{"formula": "monoclinic HfO2(010) between TiN(001) electrodes", "case": "Hf atom (bonded to 6 O at 2.00 to 2.36 Å and 1 N at 2.64 Å; 2.5 Å from the defect's centre; 2.8 Å into the monoclinic HfO2(010) from the electrode's outer plane) at an O vacancy (4.4 Å into the monoclinic HfO2(010) from the electrode's outer plane) in a stack", "xc": "PBEsol ΔSCF on r2SCAN geometries", "remark": "atoms' shifts narrowly missed their lab check; one small model of the interface; the stack has a lower, rebuilt form; the oxide's binding energies are probably too high", "offset of the solid's Fermi-referenced Hf 4f binding energy from the vacuum-referenced Hf 4f ionization energy of gaseous HfF4 [eV]": -8.59}